interstitial H near the interface of SiO2 on the polar faces of 4H-SiC, 7.0 Å into the 4H-SiC from interface 2, the C face, (000-1), of 4H-SiC against SiO2, bonded to 1 C + 1 Si at charge +1, bonded to 4 Si at charge -1
functional: HSE06
remark: one site in one model; a metastable level; this method missed its lab check
transition level above valence band of 4H-SiC (+1/0): 2.49 eV
transition level below conduction band of 4H-SiC (+1/0): 0.65 eV
transition level above valence band of amorphous SiO2 (+1/0): 4.95 eV
transition level below conduction band of amorphous SiO2 (+1/0): 2.52 eV
transition level above valence band of 4H-SiC (0/-1): 1.10 eV
transition level below conduction band of 4H-SiC (0/-1): 2.03 eV